Relaxed structures from a DFT study of Si on As's site at the Al core of the 90° Shockley partial in AlAs (F-43m)

They can include metastable forms and reference structures, such as a clean host or a free molecule. Learned potentials proposed many of the starting structures, and made any amorphous part.

The defect in the dipole's cell (Al288As287Si, charge +3), relaxed in r2SCAN:
576
Lattice="19.6482 -19.728 0.0167 22.0094 19.728 -0.0284 0 0 16.0645" pbc="T T T"
Al 18.009 -12.738 0.008
As 10.992 -10.286 0.022
As 17.981 -10.275 0.007
Al 20.301 -9.451 0.005
As 20.341 -6.989 0.005
As 27.23 -6.98 0.003
Al 22.659 -6.157 0.002
Al 29.542 -6.199 0.024
Al 8.66 -6.116 0.014
As 22.787 -3.694 -0.001
As 29.609 -3.736 0.018
As 8.64 -3.623 0.013
Al 3.866 -2.87 0.007
As 3.574 -0.408 0.02
Al 13.774 0.504 0.02
As 35.484 2.827 0.005
As 7.658 2.931 0
As 14.247 2.918 -0.006
As 21.162 2.871 -0.007
Al 16.594 3.697 0.002
Al 23.504 3.716 -0.008
As 16.705 6.149 0.009
As 30.648 6.107 0.037
As 23.625 6.174 -0.002
Al 12.178 7.032 -0.002
Al 19.019 6.977 0.002
Al 25.961 6.991 0.003
Al 32.988 6.952 0.002
As 19.059 9.435 0.006
As 12.165 9.457 0
As 26.01 9.46 -0.002
Al 14.472 10.239 0.034
Al 21.366 10.275 -0.004
Al 28.34 10.283 0.01
As 21.341 12.74 -0.011
As 28.341 12.766 -0.007
Al 16.735 13.49 -0.003
Al 23.651 13.567 -0.014
Al 8.304 0.552 0.07
Al 30.631 3.625 0.097
As 14.442 12.679 0.077
Al 31.928 -3.013 0.231
As 32.485 -0.607 0.744
As 34.79 -0.617 1.744
As 12.286 -3.676 1.946
As 28.842 -0.468 1.941
Al 24.342 0.431 1.931
Al 39.358 0.431 1.948
As 22.049 19.307 1.943
As 16.999 -16.848 2.003
Al 19.308 -16.015 2.006
As 19.183 -13.56 2.01
As 26.07 -13.493 1.996
Al 14.481 -12.777 2.018
Al 21.488 -12.731 2.01
As 14.479 -10.295 2.016
As 21.455 -10.275 2.009
As 28.336 -10.228 2.008
Al 16.813 -9.459 2.017
Al 30.658 -9.494 2.019
Al 9.827 -9.433 2.032
Al 23.757 -9.438 2.01
As 30.649 -7.067 2.019
As 16.856 -6.986 2.02
As 23.789 -6.984 2.008
As 9.848 -6.936 2.025
Al 19.194 -6.166 2.013
Al 26.096 -6.168 2.007
Al 12.207 -6.148 1.99
As 5.092 -3.655 2.021
As 19.32 -3.701 2.015
As 26.193 -3.71 2
Al 35.161 -3.047 2.015
Al 14.674 -2.865 1.994
Al 21.661 -2.863 2.001
Al 28.502 -2.925 2.016
Al 7.427 -2.797 2.037
As 15.004 -0.405 1.964
As 21.979 -0.411 1.979
Al 17.379 0.416 1.978
Al 4.744 0.451 2.013
Al 11.006 0.711 2.035
As 4.253 2.878 1.993
As 17.707 2.86 2.002
As 24.672 2.878 1.988
As 10.908 3.096 2.045
Al 34.202 3.575 2.017
Al 20.034 3.701 1.998
Al 27.046 3.677 1.999
Al 6.489 3.801 1.993
Al 13.245 3.804 2.032
As 27.131 6.146 2.006
As 34.152 6.07 2
As 13.286 6.231 2.019
As 20.158 6.158 2.007
Al 29.48 6.947 2.047
Al 15.603 6.992 2.022
Al 22.475 6.998 2.005
Al 8.7 7.075 1.988
As 15.615 9.432 2.035
As 29.513 9.435 2.018
As 22.524 9.462 2.004
Al 17.915 10.254 2.015
Al 24.845 10.29 2.004
As 17.881 12.708 2.013
As 24.835 12.761 1.995
Al 20.173 13.548 1.997
Al 27.159 13.594 2
As 20.065 16.009 1.979
Al 22.354 16.849 1.972
Al 32.943 -6.294 2.126
As 7.197 -0.316 2.096
As 31.764 2.779 2.152
As 32.899 -3.861 2.268
Al 31.077 0.412 2.475
As 38.145 -0.425 3.898
Al 27.686 0.417 3.895
Al 35.757 0.414 3.876
As 20.457 -16.855 4.012
Al 22.746 -16.014 4.02
As 15.685 -13.574 4.02
As 22.634 -13.562 4.018
Al 18.009 -12.745 4.017
Al 24.919 -12.716 4.021
As 10.994 -10.297 4.033
As 17.983 -10.282 4.019
As 24.884 -10.272 4.019
Al 20.303 -9.455 4.017
Al 27.18 -9.458 4.019
Al 13.324 -9.442 4.027
As 13.353 -6.956 4.024
As 20.343 -6.994 4.016
As 27.184 -7.027 4.019
Al 29.503 -6.322 4.026
Al 22.658 -6.159 4.015
Al 8.685 -6.059 4.035
Al 15.701 -6.14 4.026
As 29.494 -3.907 4.008
As 36.3 -3.77 4.043
As 15.798 -3.66 4.036
As 22.779 -3.699 4.009
As 8.709 -3.533 4.042
Al 3.821 -2.874 4.009
Al 11.168 -2.869 3.98
Al 18.176 -2.864 4.02
Al 25.097 -2.871 4.004
As 11.806 -0.468 3.957
As 3.507 -0.415 3.955
As 18.459 -0.409 4.024
As 25.376 -0.416 3.973
Al 1.164 0.425 3.964
Al 20.841 0.422 3.997
As 28.201 2.838 4.029
As 14.32 2.879 4.01
As 21.171 2.87 4.001
As 35.464 2.853 4.002
As 7.548 3.041 4.023
Al 16.627 3.704 4.023
Al 23.512 3.707 3.996
Al 37.807 3.693 3.978
As 16.717 6.155 4.028
As 23.633 6.17 4.006
As 9.841 6.324 4.002
Al 32.99 6.939 4.016
Al 12.158 7.048 4.027
Al 19.026 6.979 4.018
Al 25.967 6.991 4.01
As 19.059 9.433 4.018
As 12.157 9.476 4.022
As 26.019 9.464 4.008
Al 21.363 10.271 4.012
Al 28.351 10.297 4.018
As 21.331 12.731 4.004
As 28.363 12.788 4.006
Al 16.736 13.503 4.029
Al 23.638 13.556 3.999
As 23.527 16.018 3.982
Al 18.899 16.849 3.977
Al 14.086 0.427 4.07
Al 30.617 3.618 4.148
Al 9.802 3.913 4.078
As 30.643 6.099 4.079
Al 14.475 10.223 4.05
As 14.459 12.654 4.091
Al 31.706 -3.036 4.27
Al 8.064 0.655 4.269
As 31.184 -0.62 4.804
Al 10.331 0.649 5.519
As 28.868 -0.612 5.776
As 34.825 -0.48 5.92
Al 39.32 0.417 5.918
As 22.033 19.311 5.937
As 16.969 -16.86 6.017
Al 19.284 -16.027 6.02
As 19.17 -13.57 6.027
As 26.055 -13.499 6.046
Al 14.519 -12.741 6.034
Al 21.476 -12.739 6.027
As 14.499 -10.271 6.031
As 21.445 -10.282 6.028
As 28.331 -10.222 6.033
Al 30.651 -9.476 6.048
Al 9.829 -9.439 6.04
Al 16.829 -9.45 6.026
Al 23.747 -9.447 6.027
As 16.87 -6.982 6.022
As 23.774 -6.996 6.026
As 9.846 -6.943 6.037
Al 19.204 -6.162 6.023
Al 26.081 -6.195 6.029
Al 12.192 -6.108 6.041
As 5.013 -3.718 6.015
As 19.329 -3.7 6.018
As 26.154 -3.747 6.022
Al 28.466 -3.031 6.005
Al 21.667 -2.862 6.017
Al 35.141 -2.943 6.034
Al 7.317 -2.839 6.02
As 6.747 -0.428 6.037
As 21.97 -0.41 6.007
Al 4.476 0.421 6.026
Al 24.309 0.442 5.994
As 4.206 2.877 6.023
As 17.736 2.861 6.026
As 24.652 2.887 6.014
As 10.976 2.979 5.979
Al 20.054 3.698 6.017
Al 27.014 3.698 6.014
Al 34.282 3.686 6.048
Al 6.452 3.789 6.039
Al 13.265 3.768 6.018
As 34.201 6.148 6.022
As 13.291 6.206 6.015
As 20.165 6.156 6.023
As 27.121 6.16 6.024
Al 15.601 6.992 6.038
Al 22.481 6.987 6.017
Al 8.688 7.078 6.013
As 22.518 9.448 6.018
As 29.508 9.445 6.032
Al 17.918 10.245 6.028
Al 24.836 10.266 6.016
As 17.888 12.693 6.026
As 24.806 12.73 6.007
Al 27.123 13.548 6.006
Al 20.171 13.552 6.01
As 20.055 16.015 5.99
Al 22.343 16.851 5.985
As 30.648 -7.044 6.054
Al 32.953 -6.287 6.11
As 12.251 -3.612 6.061
Al 14.661 -2.817 6.067
Al 17.359 0.418 6.073
Al 29.467 6.966 6.062
As 15.615 9.432 6.056
As 32.92 -3.849 6.196
As 14.975 -0.363 6.191
As 31.946 2.83 6.171
Al 32.605 0.454 6.484
As 10.168 -0.424 7.749
As 25.528 -0.408 7.944
Al 27.922 0.424 7.91
Al 35.985 0.393 7.882
As 20.432 -16.859 8.036
Al 22.716 -16.011 8.035
As 15.689 -13.573 8.043
As 22.629 -13.555 8.04
Al 18.011 -12.742 8.04
Al 24.908 -12.683 8.038
As 17.984 -10.279 8.037
As 24.896 -10.238 8.04
Al 20.302 -9.451 8.037
Al 13.325 -9.448 8.041
Al 27.199 -9.419 8.04
As 13.368 -6.966 8.031
As 20.343 -6.988 8.034
As 27.228 -6.973 8.041
Al 8.613 -6.168 8.04
Al 15.719 -6.165 8.035
Al 22.659 -6.153 8.034
As 36.294 -3.792 8.023
As 8.525 -3.702 8.028
As 15.843 -3.702 8.031
As 22.787 -3.689 8.027
As 29.61 -3.734 8.05
Al 3.81 -2.892 8.027
Al 18.205 -2.877 8.034
Al 25.109 -2.854 8.023
Al 10.837 -2.814 7.959
As 3.423 -0.44 8.049
As 18.532 -0.429 8.04
As 38.299 -0.434 7.97
Al 1.09 0.414 8.021
Al 7.896 0.43 7.988
Al 20.864 0.424 8.019
As 35.484 2.823 8.039
As 7.627 2.894 7.995
As 21.175 2.873 8.031
As 28.229 2.861 8.002
As 14.402 3.014 8.029
Al 23.51 3.712 8.026
Al 37.811 3.696 8.015
Al 9.859 3.835 7.957
Al 16.69 3.766 8.034
As 16.751 6.203 8.043
As 23.625 6.169 8.031
As 9.846 6.261 7.994
Al 32.989 6.95 8.033
Al 12.158 7.022 8.016
Al 19.052 7.006 8.034
Al 25.958 6.978 8.035
As 25.997 9.442 8.03
As 12.158 9.451 8.025
As 19.069 9.455 8.039
Al 21.37 10.279 8.027
Al 28.326 10.255 8.04
As 21.328 12.738 8.021
As 28.302 12.723 8.021
Al 16.734 13.49 8.029
Al 23.634 13.553 8.015
As 23.515 16.013 8.001
Al 18.904 16.829 8.006
As 10.993 -10.288 8.052
Al 29.542 -6.198 8.056
Al 30.63 3.625 8.128
As 30.648 6.106 8.068
Al 14.466 10.237 8.063
As 14.44 12.678 8.108
Al 31.931 -3.013 8.263
Al 13.945 0.622 8.271
As 32.49 -0.607 8.776
Al 11.604 0.688 9.359
As 34.795 -0.618 9.778
As 12.241 -3.559 9.929
As 10.983 3.001 9.931
As 16.992 -16.852 10.046
Al 19.299 -16.017 10.05
As 19.179 -13.562 10.049
As 26.066 -13.518 10.029
Al 14.482 -12.782 10.05
Al 21.482 -12.731 10.048
As 14.483 -10.3 10.045
As 21.453 -10.274 10.045
As 28.335 -10.247 10.038
Al 16.817 -9.466 10.046
Al 30.653 -9.498 10.044
Al 23.754 -9.435 10.047
As 30.647 -7.071 10.05
As 16.864 -6.996 10.046
As 23.788 -6.981 10.043
As 9.849 -6.936 10.043
Al 19.199 -6.17 10.044
Al 26.094 -6.165 10.044
Al 12.189 -6.074 10.003
As 5.02 -3.71 10.046
As 19.332 -3.705 10.045
As 26.192 -3.706 10.033
Al 35.163 -3.049 10.049
Al 21.67 -2.861 10.034
Al 28.502 -2.925 10.048
Al 14.69 -2.847 10.02
As 28.839 -0.467 9.97
As 6.92 -0.441 10.046
As 21.999 -0.409 10.016
Al 4.552 0.426 10.034
Al 24.354 0.433 9.966
Al 39.352 0.427 10.005
As 4.228 2.874 10.021
As 17.741 2.866 10.046
As 24.676 2.88 10.027
Al 20.055 3.704 10.044
Al 27.049 3.678 10.035
Al 6.477 3.771 9.957
Al 13.251 3.852 9.995
As 27.132 6.145 10.041
As 34.151 6.069 10.033
As 20.167 6.16 10.043
As 13.3 6.271 10.038
Al 15.615 7.014 10.047
Al 22.48 6.994 10.04
Al 8.702 7.052 9.995
As 22.518 9.455 10.038
Al 17.92 10.264 10.048
Al 24.836 10.272 10.037
As 17.881 12.714 10.048
As 24.808 12.737 10.028
Al 20.172 13.55 10.033
Al 27.127 13.551 10.029
As 20.059 16.009 10.018
Al 22.346 16.846 10.014
As 22.04 19.305 10.027
Al 9.832 -9.433 10.062
Al 7.346 -2.9 10.062
As 15.175 -0.432 10.102
Al 17.482 0.413 10.076
Al 34.202 3.574 10.05
Al 29.482 6.946 10.081
As 15.62 9.449 10.066
As 29.514 9.433 10.051
Al 32.942 -6.297 10.158
As 31.763 2.78 10.185
As 32.9 -3.863 10.301
Al 31.076 0.412 10.504
As 11.465 -0.321 11.744
As 38.14 -0.426 11.95
Al 27.69 0.418 11.929
Al 35.754 0.414 11.915
Al 9.9 3.846 11.925
Al 24.923 -12.724 12.047
Al 27.184 -9.468 12.047
Al 13.32 -9.435 12.042
As 13.35 -6.943 12.019
Al 22.658 -6.157 12.049
As 29.493 -3.91 12.039
As 15.815 -3.687 12.048
As 22.782 -3.698 12.043
As 8.71 -3.562 12.039
Al 18.192 -2.873 12.049
Al 25.099 -2.869 12.039
Al 11.142 -2.795 11.996
As 25.382 -0.414 12.011
Al 1.177 0.425 12.05
Al 13.944 0.429 12.017
Al 7.663 0.645 12.028
As 14.277 2.885 12.004
As 35.462 2.853 12.038
As 7.614 3.03 12.007
Al 16.602 3.695 12.036
Al 23.518 3.709 12.039
Al 37.805 3.692 12.017
As 23.635 6.171 12.045
As 9.851 6.268 12.001
Al 32.99 6.941 12.048
Al 19.023 6.976 12.047
Al 25.969 6.991 12.046
Al 12.157 7.052 12.036
As 26.018 9.463 12.043
Al 21.363 10.27 12.046
As 21.332 12.732 12.041
As 28.359 12.782 12.034
Al 23.639 13.555 12.036
As 23.531 16.019 12.024
Al 18.899 16.849 12.017
As 20.468 -16.855 12.056
Al 22.756 -16.013 12.055
As 15.683 -13.576 12.054
As 22.637 -13.564 12.056
Al 18.007 -12.746 12.054
As 10.993 -10.294 12.065
As 17.983 -10.284 12.053
As 24.888 -10.279 12.051
Al 20.301 -9.456 12.052
As 20.344 -6.996 12.05
As 27.185 -7.035 12.051
Al 29.503 -6.326 12.058
Al 15.708 -6.157 12.051
Al 8.685 -6.082 12.053
As 36.3 -3.77 12.08
Al 3.829 -2.886 12.057
As 3.539 -0.419 12.086
As 18.543 -0.424 12.098
Al 20.895 0.421 12.054
As 28.203 2.84 12.065
As 21.179 2.873 12.051
As 30.644 6.101 12.113
As 16.712 6.151 12.054
As 19.058 9.432 12.051
As 12.151 9.478 12.053
Al 14.473 10.222 12.081
Al 28.35 10.292 12.051
As 14.457 12.654 12.125
Al 16.735 13.503 12.065
Al 30.617 3.62 12.182
Al 31.705 -3.038 12.302
As 31.183 -0.621 12.834
As 28.869 -0.614 13.809
Al 10.997 0.745 13.843
Al 12.201 -6.124 14.042
As 12.268 -3.637 14.033
Al 28.466 -3.033 14.037
Al 7.42 -2.872 14.049
As 34.815 -0.482 13.953
Al 24.327 0.443 14.039
Al 39.326 0.42 13.965
As 4.27 2.881 14.047
As 10.938 3.116 13.997
Al 13.272 3.815 14.012
As 13.291 6.238 14.041
Al 8.718 7.052 14.025
As 24.829 12.751 14.042
Al 20.176 13.554 14.046
Al 27.154 13.574 14.042
As 20.065 16.018 14.027
Al 22.355 16.854 14.029
As 22.044 19.313 14.004
As 16.978 -16.856 14.054
Al 19.295 -16.024 14.059
As 19.173 -13.568 14.063
As 26.082 -13.509 14.065
Al 14.515 -12.737 14.062
Al 21.479 -12.739 14.063
As 14.495 -10.267 14.051
As 21.446 -10.282 14.062
As 28.343 -10.244 14.056
Al 16.827 -9.453 14.059
Al 30.655 -9.478 14.082
Al 9.83 -9.435 14.074
Al 23.748 -9.448 14.056
As 16.869 -6.988 14.055
As 23.775 -6.997 14.058
As 30.647 -7.046 14.088
As 9.85 -6.937 14.065
Al 32.952 -6.288 14.144
Al 19.204 -6.169 14.057
Al 26.082 -6.199 14.059
As 26.154 -3.75 14.055
As 5.077 -3.677 14.055
As 19.333 -3.709 14.053
Al 14.662 -2.868 14.062
Al 21.672 -2.866 14.054
Al 35.137 -2.944 14.068
As 7.144 -0.384 14.141
As 14.926 -0.4 14.102
As 21.998 -0.416 14.062
Al 4.674 0.445 14.085
Al 17.348 0.417 14.074
As 17.69 2.859 14.056
As 24.659 2.888 14.053
Al 20.028 3.696 14.052
Al 27.019 3.701 14.051
Al 34.28 3.687 14.081
Al 6.515 3.784 14.07
As 20.154 6.155 14.057
As 27.123 6.164 14.06
As 34.199 6.15 14.055
Al 15.607 6.998 14.063
Al 22.476 6.991 14.052
Al 29.469 6.97 14.097
As 15.617 9.436 14.088
As 22.523 9.455 14.053
As 29.51 9.451 14.067
Al 17.92 10.246 14.061
Al 24.844 10.28 14.051
As 17.892 12.694 14.061
As 32.917 -3.851 14.229
As 31.944 2.831 14.204
Al 32.599 0.454 14.517
Al 27.927 0.422 15.946
Al 35.975 0.395 15.912
As 13.369 -6.979 16.047
Al 11.026 -2.851 16.034
Si 11.017 -0.382 15.961
As 25.537 -0.412 15.986
As 38.285 -0.436 15.998
Al 1.181 0.426 16.043
Al 20.846 0.422 16.046
As 28.233 2.859 16.035
Al 37.81 3.701 16.045
As 9.862 6.3 16.046
As 23.558 16.034 16.034
Al 18.903 16.829 16.037
As 20.471 -16.853 16.061
Al 22.76 -16.012 16.071
As 15.686 -13.566 16.072
As 22.645 -13.557 16.066
Al 24.923 -12.684 16.063
As 24.903 -10.24 16.063
Al 13.328 -9.455 16.066
Al 27.206 -9.427 16.063
Al 15.716 -6.168 16.064
As 36.294 -3.792 16.055
As 15.834 -3.7 16.059
Al 18.197 -2.884 16.06
Al 25.11 -2.857 16.056
As 18.5 -0.432 16.053
Al 9.861 3.891 16.055
